Q: What does r2SCAN give for PaO₂F (P3m1)?
A: The energy separation ΔE to the next valence band is 0.97 eV.

Task: estimate the r2SCAN result for Li₄GeO₄ (Cmcm).
Answer: energy separation ΔE to the next valence band 0.00 eV

Task: estimate the r²SCAN+rVV10 result for MoWS₄ (P3̄m1).
Answer: energy separation ΔE to the next valence band 0.12 eV

Task: estimate the r2SCAN result for cuprite Cu₂O.
Answer: energy separation ΔE to the next valence band 0.00 eV

Task: estimate the r2SCAN result for RaAl2Sb2O7 (R32).
Answer: energy separation ΔE to the next valence band 0.57 eV

Q: What does r2SCAN give for Dy₂(SO₃)₂(SO₄)·2H₂O (C2/c)?
A: The energy separation ΔE to the next valence band is 0.00 eV.

Q: What does r²SCAN+rVV10 give for SnFr₂I₆ (Fm3̄m)?
A: The energy separation ΔE to the next valence band is 0.00 eV.

Task: estimate the r2SCAN result for SrPb2Br6·5H2O (C2/c).
Answer: energy separation ΔE to the next valence band 0.00 eV

Task: estimate the r2SCAN result for CsRbSeF6 (P3m1).
Answer: energy separation ΔE to the next valence band 1.90 eV

Task: estimate the r²SCAN+rVV10 result for PrTbO2Br2 (P4mm).
Answer: energy separation ΔE to the next valence band 0.00 eV

Task: estimate the r²SCAN+rVV10 result for CdHClF₂ (P2₁/m).
Answer: energy separation ΔE to the next valence band 0.00 eV

Task: estimate the r2SCAN result for AlTbTeO₆ (P312).
Answer: energy separation ΔE to the next valence band 0.11 eV

Task: estimate the r²SCAN+rVV10 result for AgGaCl4 (P-42c).
Answer: energy separation ΔE to the next valence band 0.00 eV

Q: What does r²SCAN+rVV10 give for CuBi₂AgSe₄ (Pmn2₁)?
A: The energy separation ΔE to the next valence band is 0.11 eV.

Q: What does r²SCAN+rVV10 give for Ca₃GeBr₂ (Immm)?
A: The energy separation ΔE to the next valence band is 0.95 eV.

Task: estimate the r²SCAN+rVV10 result for KDy2Cl7 (P21/c).
Answer: energy separation ΔE to the next valence band 0.00 eV

Task: estimate the r²SCAN+rVV10 result for SrRaI₄ (R3̄m).
Answer: energy separation ΔE to the next valence band 0.26 eV

Q: What does r²SCAN+rVV10 give for C₁₆H₁₃BF₂O₃ (P1̄)?
A: The energy separation ΔE to the next valence band is 0.20 eV.

Q: What does r²SCAN+rVV10 give for CsZnGaAs2 (C2/m)?
A: The energy separation ΔE to the next valence band is 0.09 eV.

Task: estimate the r2SCAN result for SrSO4 (Pnma).
Answer: energy separation ΔE to the next valence band 0.00 eV

Task: estimate the r2SCAN result for AgAsOS (P2₁).
Answer: energy separation ΔE to the next valence band 0.01 eV

Q: What does r²SCAN+rVV10 give for SrCsBr₂Cl (P4/mbm)?
A: The energy separation ΔE to the next valence band is 0.00 eV.

Q: What does r²SCAN+rVV10 give for YTl₂NaCl₆ (R3̄)?
A: The energy separation ΔE to the next valence band is 0.01 eV.

Q: What does r2SCAN give for CsSmSe₂O₆ (C2/c)?
A: The energy separation ΔE to the next valence band is 0.00 eV.

Task: estimate the r2SCAN result for GaSm₂SbO₇ (Imma).
Answer: energy separation ΔE to the next valence band 0.08 eV

Q: What does r²SCAN+rVV10 give for AsSeCl (P3m1)?
A: The energy separation ΔE to the next valence band is 1.38 eV.

Task: estimate the r2SCAN result for YCoS3 (Pnma).
Answer: energy separation ΔE to the next valence band 0.17 eV

Q: What does r²SCAN+rVV10 give for Ba4In2Te2Se5 (P4/mbm)?
A: The energy separation ΔE to the next valence band is 0.00 eV.

Q: What does r²SCAN+rVV10 give for C5H6N2 (P212121)?
A: The energy separation ΔE to the next valence band is 0.00 eV.

Task: estimate the r²SCAN+rVV10 result for InCd₂AgSe₄ (I4̄2m).
Answer: energy separation ΔE to the next valence band 0.03 eV

Q: What does r2SCAN give for SnZnCu₂SeS₃ (P1)?
A: The energy separation ΔE to the next valence band is 0.02 eV.

Task: estimate the r²SCAN+rVV10 result for GaSr₂AsSe₅ (Cmc2₁).
Answer: energy separation ΔE to the next valence band 0.49 eV